First-principles data

Within r²SCAN, a selenium substitutional on phosphorus (site 1 of 3) in Al2 B6 N5 P3 (#156) (16.7% Se substitution) (remark: doubtful: a label or description may not fit the structure that was computed) is found to have an average distance from the dopant site to its 4 nearest neighbors of 2.231 Å.
Within r²SCAN, a lead substitutional on indium (next to 2 P and 2 Sb) in ordered InP0.4As0.2Sb0.4 (#119) (site fraction 1/25) (remark: doubtful: the k-mesh, or the interpolation on it, may be too coarse) is found to have an average distance from the dopant site to its 4 nearest neighbors of 2.834 Å.
Within r²SCAN, a zinc substitutional on copper in Cu2 La2 O5 (#55) (site fraction 1/8) (remark: doubtful: the result may have an error that comes from the set-up or the analysis) is found to have an average distance from the dopant site to its 4 nearest neighbors of 1.991 Å.
Within r²SCAN, a bromine substitutional on nitrogen (site 2 of 2) in Al8 C3 N4 (#166) (25% Br substitution) is found to have an average distance from the dopant site to its 4 nearest neighbors of 2.733 Å and a change in average atomic volume of 17.57 %.